DFT-r2SCAN gives the Mn$_{2}$CoAl$_{2}$B$_{2}$(111) surface (space group Cmmm) a work function φ of 4.78 eV.

DFT-r2SCAN gives the BaAu$_{5}$(21$\bar{3}$1) surface (space group P6/mmm) a work function φ of 3.86 eV.

DFT-r2SCAN predicts that the FePd$_{5}$(010) surface (space group Cmmm) has a work function φ of 4.80 eV.

DFT-r2SCAN gives the MnNi$_{6}$Al(110) surface (space group Fm$\bar{3}$m) a work function φ of 4.36 eV.

DFT-r2SCAN gives the Ir$_{4}$CuGa$_{3}$(001) surface (space group I4/mmm) a work function φ of 4.58 eV.

DFT-r2SCAN gives the FeCo$_{3}$Al$_{2}$(0001) surface (space group P$\bar{3}$m1) a work function φ of 4.23 eV.

DFT-r2SCAN gives the (201) surface of TiIn (space group P4/mmm) a work function φ of 3.96 eV.

DFT-r2SCAN gives the (213) surface of TaIr2Zn (space group I4/mmm) a work function φ of 4.74 eV.

DFT-r2SCAN predicts that the Ni$_{3}$Si(221) surface (space group Pm$\bar{3}$m) (without spin polarization) has a work function φ of 4.72 eV.

DFT-PBEsol predicts that the Ti$_{3}$NiO(130) surface (space group Cmcm) (without spin polarization) has a work function φ of 3.86 eV.

DFT-r2SCAN gives the Zr$_{2}$NiAs(100) surface (space group P2$_{1}$/m) (without spin polarization) a work function φ of 4.07 eV.

DFT-r2SCAN predicts that the (103) surface of CaCu6As4 (space group I4/mmm) has a work function φ of 3.72 eV.

DFT-r2SCAN predicts that the Zr$_{2}$Ru$_{5}$Si$_{3}$(150) surface (space group Cmc2$_{1}$) has a work function φ of 4.18 eV.

DFT-r2SCAN gives the LaPd$_{2}$Ga$_{2}$(112) surface (space group P4/nmm) a work function φ of 3.72 eV.

DFT-r2SCAN predicts that the Ag$_{6}$CdF$_{12}$(0001) surface (space group R$\bar{3}$) has a work function φ of 7.19 eV.

DFT-r2SCAN predicts that the Mn$_{3}$Al$_{5}$(114) surface (space group I4/mmm) has a work function φ of 4.46 eV.

DFT-r2SCAN gives the HfCoGa$_{2}$(110) surface (space group I4mm) (without spin polarization) a work function φ of 4.63 eV.

DFT-r2SCAN predicts that the TaMn$_{2}$Pt$_{9}$(111) surface (space group P4/mmm) has a work function φ of 4.79 eV.

DFT-r2SCAN predicts that the Cr$_{5}$Ga(11$\bar{2}$1) surface (space group P$\bar{3}$m1) has a work function φ of 4.13 eV.

DFT-r2SCAN gives the Co2Si-type Ni$_{2}$Ge(013) surface (without spin polarization) a work function φ of 4.94 eV.

DFT-r2SCAN predicts that the CaCoSi$_{2}$(131) surface (space group Cmcm) (without spin polarization) has a work function φ of 3.88 eV.

DFT-r2SCAN predicts that the SrAg$_{9}$Al$_{2}$(112) surface (space group I4$_{1}$/amd) has a work function φ of 3.81 eV.

DFT-r2SCAN predicts that the Mg$_{6}$Ni(01$\bar{3}$) surface (space group P$\bar{1}$) (without spin polarization) has a work function φ of 3.89 eV.

DFT-r2SCAN gives the MnPd$_{2}$(010) surface (space group Pnma) a work function φ of 4.48 eV.